Computed values

Formula, System, Functional, Remark, "Outward translational energy of desorbed MoCl₅ (estimated, 1.24 eV recoil) [eV]", "Outward translational energy of desorbed MoCl₅ (estimated, 1.275 eV recoil) [eV]", "Outward translational energy of desorbed MoCl₅ (estimated, 1.686 eV recoil) [eV]", "Outward translational energy of desorbed MoCl₅ (estimated, 2.81 eV recoil) [eV]"
monolayer MoS₂ with 8.6 Cl per nm² added, "recoil ejection of MoCl5 from the surface, MoCl₅ launched as a whole along the outward normal, its Mo having 1 bond to surface S and lying 1.66 Å below the outermost atom, 1.40 nm² surface cell, T = 0 K", r2SCAN molecular dynamics, not checked against measurements, 0.10, 0.09, 0.39, 1.37